compound & space group & theory & shear modulus μ [GPa] & Young's modulus of elasticity [GPa] \\
\hline
RhTl₂NaF₆ & Fm3̄m & r2SCAN meta-GGA & 22.9 & 60 \\
ReTa₃ & Pm3̄n & r2SCAN meta-GGA & 74 & 202 \\